Relaxed structures from a DFT study of an ordered monolayer of the phosphonic acid C10H6F17O3P (R-PO(OH)2 → RPO3H* + H*, R = 1H,1H,2H,2H-perfluorodecyl, H* on a surface anion) on bare anatase TiO2(101)

They can include metastable forms, forms that only their symmetry keeps from distorting, and reference structures, such as a clean host or a free molecule. Many lattices were held, and may come from another functional. Learned potentials proposed many of the starting structures, and made any amorphous part.

A slab (20 C, 34 F, 12 H, 86 O, 2 P and 40 Ti atoms), relaxed in rev-vdW-DF2 with the first 30 atoms held:
194
Lattice="-9.4376 5.1237 0 0 -10.2475 0 0 0 48" pbc="T T F"
O -0.002 -8.722 1
O -5.665 -3.598 1
O -1.889 -3.598 1
O -7.552 1.525 1
O -3.777 1.525 1
O -5.664 -6.62 1.66
O -1.889 -6.62 1.66
O -7.552 -1.497 1.66
O -3.777 -1.497 1.66
O -0.002 -1.496 1.66
Ti -3.776 -7.128 1.878
Ti -0.001 -7.128 1.878
Ti -5.664 -2.004 1.878
Ti -1.889 -2.004 1.878
Ti -7.551 3.12 1.878
Ti -0.002 -9.903 2.408
O -7.552 -5.164 2.402
O -3.777 -5.164 2.402
O -0.002 -5.164 2.402
Ti -5.665 -4.779 2.408
Ti -1.89 -4.779 2.408
O -5.664 -0.04 2.402
O -1.889 -0.041 2.402
Ti -7.552 0.345 2.408
Ti -3.777 0.345 2.408
O -3.776 -8.077 3.378
O -0.001 -8.077 3.378
O -5.664 -2.953 3.378
O -1.889 -2.953 3.378
O -7.552 2.171 3.378
O -5.66 -5.208 4.475
O -1.888 -5.217 4.484
O -7.55 -0.097 4.483
O -3.782 -0.095 4.484
O -0.004 -0.081 4.465
Ti -0.001 -8.574 5.327
Ti -5.666 -3.458 5.335
Ti -1.891 -3.484 5.327
Ti -7.549 1.635 5.33
Ti -3.776 1.652 5.325
O -1.891 -8.178 5.398
O -7.551 -3.05 5.393
O -3.777 -3.053 5.391
O -0.002 -3.061 5.391
O -5.661 2.066 5.394
O -3.778 -6.685 5.981
O -0.003 -6.682 5.993
Ti -5.669 -6.302 6.037
O -5.661 -1.562 6.001
O -1.89 -1.557 5.971
O -7.55 3.567 5.963
Ti -9.436 3.939 6.018
Ti -1.897 -6.312 6.087
Ti -7.55 -1.185 6.091
Ti -3.767 -1.192 6.067
O -9.435 -4.491 6.88
O -5.664 -4.492 6.891
O -1.912 -4.496 6.895
O -7.541 0.622 6.89
O -3.769 0.617 6.894
O -5.659 -6.694 8.011
O -1.891 -6.71 8.05
O -0.01 -1.575 7.979
O -7.553 -1.593 8.056
O -3.769 -1.597 8.067
Ti -0.001 -9.996 8.816
Ti -5.671 -4.885 8.844
Ti -1.892 -4.934 8.845
Ti -3.774 0.208 8.818
O -7.553 -4.508 8.949
O -0.006 -4.528 8.891
Ti -7.545 0.173 8.859
O -5.655 0.59 8.929
O -1.889 0.612 8.938
O -3.78 -4.515 8.966
O -3.781 -8.152 9.505
O -7.545 2.099 9.465
Ti -9.432 2.475 9.503
O -0.004 -8.161 9.574
O -5.658 -3.029 9.551
O -1.893 -3.038 9.552
Ti -5.669 2.493 9.552
Ti -1.905 -7.778 9.693
Ti -3.766 -2.659 9.679
Ti -7.552 -2.64 9.722
O -5.661 -5.981 10.416
O -1.877 -5.955 10.44
O -0.023 -0.873 10.363
O -7.555 -0.822 10.45
O -3.766 -0.829 10.453
O -9.376 2.045 11.463
O -5.665 2.048 11.526
O -1.965 -8.159 11.604
O -7.489 -3.039 11.616
O -3.814 -3.029 11.692
Ti -0.01 -1.168 12.303
Ti -5.717 -6.299 12.401
Ti -1.854 -6.332 12.414
O -7.558 -5.981 12.432
Ti -3.763 -1.156 12.358
O -3.776 -5.886 12.476
Ti -7.526 -1.259 12.495
O -9.417 -0.843 12.483
O -5.655 -0.798 12.48
O -1.904 -0.822 12.477
O -0.012 -9.533 12.807
Ti -9.398 1.145 12.997
Ti -5.671 1.139 13.056
O -1.842 -4.473 13.191
Ti -1.864 -9.15 13.272
O -5.698 -4.525 13.267
Ti -3.758 -4.129 13.262
Ti -7.586 -4.029 13.3
O -7.537 0.631 13.307
O -3.784 0.615 13.317
O -0.021 -2.357 13.853
O -5.673 2.782 13.923
O -1.94 -7.402 13.959
O -7.533 -2.324 13.993
O -3.748 -2.273 14.032
H -3.403 -1.983 14.895
O -8.161 -4.762 15.041
O -1.311 0.489 15.092
O -3.699 -4.693 15.199
H -2.547 -7.127 15.275
H -5.676 -6.764 15.346
H -0.057 -1.958 15.422
P -0.016 -10.137 15.845
O -2.966 -6.921 16.211
O -5.461 -6.275 16.22
P -3.989 -5.739 16.274
H -8.494 -2.363 16.266
O -0.094 -1.402 16.275
H -0.718 -7.262 16.881
C -9.174 -2.577 17.109
H -3.367 -3.038 17.162
C -9.306 -4.089 17.368
F -7.637 0.049 17.391
H -5.051 -3.224 17.72
C -3.813 -5.027 17.921
F -0.37 -5.041 17.855
H -8.4 -4.485 17.854
C -4.008 -3.505 17.928
H -0.728 -9.438 18.015
H -2.799 -5.283 18.263
C -8.606 -1.911 18.343
C -8.58 -0.349 18.301
F -2.637 -0.916 18.464
H -4.53 -5.531 18.589
F -7.307 -2.346 18.552
F -4.831 -0.947 18.775
F -8.874 2.462 18.774
F -6.714 2.038 19.091
C -3.603 -2.924 19.269
C -3.638 -1.364 19.296
F -9.334 -2.271 19.462
F -2.318 -3.316 19.584
C -7.97 1.872 19.606
C -8.293 0.337 19.686
F -3.948 1.44 19.805
F -7.835 -5.556 19.859
F -1.82 0.941 20.204
F -4.429 -3.39 20.274
F -7.239 -0.295 20.275
F -9.4 0.182 20.473
C -3.46 -0.713 20.713
C -3.098 0.813 20.672
F -2.856 -6.608 21
F -6.07 -6.275 20.991
C -7.433 -6.199 21
C -8.031 2.592 21.002
F -7.215 -3.245 21.272
F -2.465 -1.371 21.373
F -4.627 -0.862 21.407
F -9.335 2.667 21.392
F -7.338 1.848 21.912
F -1.12 -7.521 22.05
C -2.467 -7.322 22.104
F -9.213 -5.045 22.089
C -3.187 1.528 22.07
C -7.889 -5.338 22.227
F -2.169 -4.354 22.418
C -7.144 -3.973 22.407
F -4.503 1.699 22.381
F -5.85 -4.158 22.735
F -2.611 0.727 23.013
C -2.774 -6.47 23.38
F -4.094 -6.13 23.39
F -7.747 -3.287 23.404
F -7.706 4.181 23.368
C -1.958 -5.139 23.497
F -0.635 -5.379 23.616
F -2.5 -7.221 24.487
F -2.377 -4.481 24.602
